First-principles data

r2SCAN+D3(BJ) run on STeW in R3m, rhombohedral, freestanding sheet, 1L nanosheet finished: theoretical bandgap energy = 1.3 eV
HSE06 hybrid DFT run on Ta5NbW6 in Immm, (001) surface, 20.4 Å film finished: theoretical bandgap energy = 0.0 eV
SCAN run on Zr3ON in R3c finished: theoretical bandgap energy = 0.0 eV
HSE06+D3(BJ) run on InAlO3 in Cmc21 finished: theoretical bandgap energy = 4.1 eV
r2SCAN meta-GGA run on lanthanum lutetium aluminum oxide (LaLu2AlO6) in Pmn21, orthorhombic, (110) slab, t_film = 9.3 Å finished: theoretical bandgap energy = 2.9 eV
DFT (PBEsol) run on molybdenum manganese silicide (MoMn2Si) in C2/m, monoclinic finished: theoretical bandgap energy = 0.0 eV
DFT-LDA run on barium iridium oxide (BaIrO2) in Cmcm, orthorhombic finished: theoretical bandgap energy = 0.0 eV
DFT (PBEsol) run on CaCu2In intermetallic in Pmma, orthorhombic, (001) slab, t_film = 21.5 Å finished: theoretical bandgap energy = 0.0 eV
HSE06 hybrid DFT run on HfCoNiGa intermetallic in F-43m, cubic, (110) slab, t_film = 6.3 Å finished: theoretical bandgap energy = 0.0 eV
HSE06 hybrid DFT run on platinum copper antimonide (Pt6Cu5Sb), (001) thin film, thickness: approx. 12 Å, indexing: ordered cell finished: theoretical bandgap energy = 0.0 eV
HSEsol run on Al4CoNiPt4Ti2 in Cm, monoclinic finished: theoretical bandgap energy = 0.0 eV
HSE06 hybrid DFT run on scandium rhodium germanide (Sc6Rh5Ge) in Immm, orthorhombic, (001) slab, t_film = 6.8 Å finished: theoretical bandgap energy = 0.0 eV
DFT-LDA run on Sc6NiZn5 in Cmmm, (010) surface, 20.8 Å film finished: theoretical bandgap energy = 0.0 eV
DD-r2SCANH run on Cu2MnSiS4 in I-42m finished: theoretical bandgap energy = 2.5 eV
HSE06 hybrid DFT run on Mg2Ir3Zn6 intermetallic in C2/m, monoclinic, (001) slab, t_film = 9.5 Å finished: theoretical bandgap energy = 0.0 eV
B1WC run on cesium cadmium nickel fluoride (Cs2CdNiF6) in Fm-3m, cubic (remark: not the ground state) finished: theoretical bandgap energy = 4.5 eV
HISS run on AuSn4Sb in C2/c finished: theoretical bandgap energy = 0.0 eV
HSE06+D3 run on ordered In0.5Ga0.5Se in Pmm2, orthorhombic finished: theoretical bandgap energy = 1.5 eV
mTASK run on Au4GeBi2 in P21/m, (110) surface, 9.0 Å film finished: theoretical bandgap energy = 0.0 eV
rev-vdW-DF2 run on rutile O2W, (101) slab, t_film = 9.4 Å finished: theoretical bandgap energy = 0.0 eV
HSE06 hybrid DFT run on Nb5W2 in I4/mmm, (100) surface, 6.4 Å film finished: theoretical bandgap energy = 0.0 eV
AM05 run on TiRu3Al2 in P-3m1, (11-20) surface, 8.5 Å film finished: theoretical bandgap energy = 0.0 eV
DFT (PBEsol) run on barium scandium copper selenide (BaScCuSe3) in P21/m, monoclinic, (010) slab, t_film = 8.0 Å finished: theoretical bandgap energy = 1.6 eV
HSE06 hybrid DFT run on LaRhGe2 in Cmcm, (001) surface, 6.5 Å film finished: theoretical bandgap energy = 0.0 eV